First-principles data

W(110)-(2×1)-O (0.5 ML, threefold hollow sites), reaction Hf(NMe2)4 → C8H23HfN4* + H* (by C-H scission, on the surface's metal atoms; Hf(NMe2)4 = tetrakis(dimethylamido)hafnium) at a full inhibitor layer of aniline (bound by aniline → C6H6N* + ½ H2; 3.5 per nm²), less one molecule per cell,, slab cell with a surface area of 1.70 nm² / r2SCAN+rVV10 / atoms-in-molecules (AIM) charge of the reacting W atom at the transition state 0.72 e / atoms-in-molecules (AIM) charge of the reacting C atom at the transition state 0.60 e / atoms-in-molecules (AIM) charge of the reacting H atom at the transition state -0.29 e